Computed values

crystal & symmetry & system & functional & remark & magnetic moment per atom [Bohr magnetons per atom] \\
\hline
Ag₃Ni₃Al & R3m, No. 160 & - & PBEsol & - & 0.04 \\
Mg₂V₃O₈ & C2/m, No. 12 & +3% biaxial strain parallel to (001), zero out-of-plane strain & PBEsol & - & 0.08 \\
Sc₂HfTiRu₂Co₂ & P4mm, No. 99 & - & r2SCAN & - & 0.10 \\
CrRuIrGa & R3m, No. 160 & [11̄00] axis strained uniaxially by +1% & HSE06 & - & 0.00 \\
CrTi₂NbN₄ & Cm, No. 8 & parallel spin configuration & HSE06 & - & 0.23 \\
Ni₂Cu₂Zn & R3̄m, No. 166 & - & r2SCAN+rVV10 & - & 0.24 \\
VBr3 & C2/m & spins alternating (100) planes & rVV10 & - & 0.00 \\
GdCoGa2 & Cmmm & - & optPBE-vdW & - & 1.76 \\
CsCoO₂ & Fd3̄m, No. 227 & - & HLE17 & - & 1.00 \\
VFe₃ & I4/mmm, No. 139 & - & LDA+SOC & doubtful & 1.33 \\
Ca2MnBiO6 & C2/m & -0.8% uniaxial strain along [010] & HSE06 & - & 0.36 \\
Ti₄Ag₃AuHg₈ & I4/mmm, No. 139 & - & r2SCAN & - & 0.50 \\
FeRh₄AuGa₂ & P4/mmm, No. 123 & biaxial ε∥ = +1.5%, (001) plane & r2SCAN & - & 0.62 \\
MnAl & Pm3̄m, No. 221 & biaxial ε∥ = +1.6%, (001) plane & PBEsol+SOC & - & 0.93 \\
Co₆CuAg & Pmm2, No. 25 & at 7.5 gigapascals & PBEsol & - & 1.23 \\
CoNiPt2 & P-6m2 & on the lattice of CoNiCu2 & SOGGA & - & 0.70 \\
TiIrCo₄ & F4̄3m, No. 216 & - & MS-B86bl & doubtful & 1.03 \\
VTi₂Si₂C₅ & P3m1, No. 156 & biaxial ε∥ = +1.5%, (112̄0) plane & PBEsol & - & 0.04 \\
V₂InO₆ & C2/m, No. 12 & +2.25% biaxial strain parallel to (001), zero out-of-plane strain & PBEsol & - & 0.11 \\
Cr₂Se₃ & P3̄1c, No. 163 & biaxial ε∥ = +2%, (0001) plane & r2SCAN & - & 1.20 \\
Gd₃Cd₇ & Cmmm, No. 65 & - & HSEsol & - & 2.22 \\
Cu₂MnGeS₄ & I4̄2m, No. 121 & biaxial ε∥ = +2%, (001) plane & PBEsol & - & 0.62 \\
Mn₂RuGaN & P4/mmm, No. 123 & - & TPSS & - & 0.95 \\
FeGaI₆ & Cm, No. 8 & at 1 gigapascals & rev-vdW-DF2 & - & 0.62 \\